Ti4Ni4In2BiSb (space group I-4) | PBEsol | computed E_g^dir 0.422 eV
Li2ZnSiS2Te2 (space group C2) | PBEsol (remark: doubtful) | effective mass of electrons 0.31 mₑ
Zr3IrGa5 (space group P-62m) | r²SCAN | computed band-gap energy 0.00 eV
In4NSbPAs (space group Cm), uniaxially strained by -0.75% along [010] | r²SCAN | maximum first-shell P–neighbour separation r_max 2.592 Å | mean ε_trans 0.221 %
ZnRuGa intermetallic (space group Cmcm) | HSEsol | D(E) averaged from about 0.2 eV below to about 0.2 eV above E_F 0.291 states/eV per atom
Ba4As2HBr (space group R-3m), -1.5% (0001) biaxial strain | SevenNet-0 (machine-learned potential) (remark: doubtful: it relaxed to a cell whose proportions differ from the given one's by over 8%; without LO-TO splitting) | highest phonon wavenumber at q = 0 (without LO–TO splitting) 614 cm^-1
In2GaAsBi2 (space group Cm) | HSE06 | computed band-gap energy 0.00 eV
RhCu intermetallic (space group I4_1/amd) | SevenNet-l3i5 (machine-learned potential) | average volume per atom 13.1 Å³ per atom